DFT results

- orthorhombic GeMnZr (Pnma, #62): DFT (r2SCAN) elongation of the equilibrium crystal shape 1.04, Wulff shape flatness 1.01, area fraction of the dominant facet family in the Wulff shape 35 %, ⟨γ⟩_Wulff 1.78 J m-2, formation energy E_f of 5 nm NPs -0.465 eV per atom, sphericity of the Wulff shape 0.94
- Cu3GeO4 (Pmn21): r²SCAN+rVV10 G-modulus 22 GPa, elastic modulus 61 GPa
- (0 1 -1)-oriented triclinic Hg3Mg8S12Zr surface (P1, #1): DFT (r2SCAN) surface energy 0.46 J m-2
- triclinic Bi25GaO39 (P1, #1): hybrid DFT (HSE06) calculated energy gap including spin-orbit interaction 3.26 eV, ρ 9.00 g/cm^3, decomposition energy ΔE_d (compound minus competing phases) 12 meV per atom
- (0 1 0)-oriented monoclinic Au7Ge4La3 surface (C2/m, #12): DFT (r2SCAN) surface energy 0.90 J m-2
- triclinic C8Hf15HgN8 (P1, #1): DFT (r2SCAN) magnetization M 0.00 μB/atom
- pyrochlore Y2Hf2O7 (Fd-3m), (331) surface: DFT (r2SCAN) surface energy 1.30 J m-2
- Sm3ErO6 (R-3): hybrid DFT (HSE06) (remark: 4f levels left out) calculated smallest direct band-gap energy E_g,dir 5.57 eV
- tetragonal Au3Cu2 (I4/mmm, #139): DFT (r2SCAN) G-modulus 28 GPa, elastic modulus 79 GPa
- orthorhombic NbNiSi (Pnma, #62), element: Ni, temperature: 1400, vacancies: 2: PET-MAD corrected by r²SCAN+rVV10, by classical dynamics (remark: an upper limit) log₁₀ of the nickel self-diffusion coefficient (or its upper limit) from molecular dynamics with a DFT-corrected interatomic potential at 1400 K with 2% of Ni sites vacant -8.44 cm²/s
- (11-21)-oriented hexagonal B6TaZr2 surface (P6/mmm, #191): DFT (r2SCAN) E_ad (intact H2, r2SCAN) -0.41 eV
- Pb27TiSn8Te36 (Pmm2): r²SCAN+rVV10 V/N 33.5 Å3/atom